Computed values

formula & system & functional & remark & energy required for removal at the least strongly held site found, any ligands being taken from the surface [eV] \\
\hline
(2×1)-reconstructed Ge(100) with OH/H-capped dimers (one of each per dimer, every OH on the same side of the row) after OH→Cl exchange of 3.1 per nm² & removal of one surface atom as GeCl2(g), 1.28 nm^2 surface supercell & r²SCAN+rVV10 & not checked against measurements; an upper bound & 4.43 \\
F-covered Si(111) at 5.2 F atoms/nm², starting from the clean (2×2) reconstruction with adatoms and rest atoms & removal of one surface atom as SiF4(g), 1.53 nm^2 surface supercell & RPBE//r²SCAN+rVV10 & not checked against measurements; a rebuilt layer, which a real surface needn't reach; an upper bound & 1.92 \\
4H-SiC(11-20), clean before adsorbing 7.5 F nm⁻² & removal of one surface atom as SiF(g), 1.07 nm^2 surface supercell & r²SCAN+rVV10 & not checked against measurements; an upper bound & 5.19 \\